DFT results

Pu2Br5 (space group P2_1/m); r2SCAN+rVV10; mean Bader effective charge Q_B of Pu 1.72 e; mean Bader effective charge Q_B of Br -0.69 e
ZrAl3-type Pd3Tl; r²SCAN; mean Bader effective charge Q_B of Pd -0.15 e; mean Bader effective charge Q_B of Tl 0.45 e
Zr2PdAu3Al2 (space group P3m1); r²SCAN; mean Bader effective charge Q_B of Zr 1.78 e; mean Bader effective charge Q_B of Pd -1.53 e; mean Bader effective charge Q_B of Au -1.77 e; mean Bader effective charge Q_B of Al 1.64 e
LaYSb (space group I4/mmm); r2SCAN+rVV10; mean Bader effective charge Q_B of La 0.46 e; mean Bader effective charge Q_B of Y 1.53 e; mean Bader effective charge Q_B of Sb -1.99 e